DFT results

Task: estimate the PBEsol on r2SCAN geometries result for one impact of a neutral 25 eV Ar atom on F-passivated 2×1 Si(100) surface with each dimer atom capped by a single F (incident along the normal, aimed at a point 0.1 Å from the highest atom, which is F, on a line that passes 0.11 Å from F 1.5 Å above the top and 0.60 Å from Si at the top, slab at 0 K, at the moment of the greatest force on the projectile) (remark: not checked against measurements; one trajectory, not a mean).
Answer: potential energy referenced to the undisturbed surface and a distant projectile 11.10 eV

Q: What does r2SCAN+rVV10 on r2SCAN geometries give for one impact of a neutral 15 eV He atom on bare W(100) slab (incident along the normal, on a line that passes 1.19 Å from W at the top and 1.11 Å from W 1.5 Å below the top, slab at 0 K, at the moment of the greatest force on the projectile) (remark: not checked against measurements; one trajectory, not a mean)?
A: The potential energy referenced to the undisturbed surface and a distant projectile is 9.98 eV.

Q: What does RPBE on r2SCAN geometries give for one impact of a neutral 6.8 eV Xe atom on bare Pt(111) slab (incident at 30° from the normal, on a line that passes 1.73 Å from Pt at the top and 1.21 Å from Pt at the top, slab at 0 K, at the moment of the greatest force on the projectile) (remark: not checked against measurements; one trajectory, not a mean)?
A: The potential energy referenced to the undisturbed surface and a distant projectile is 4.83 eV.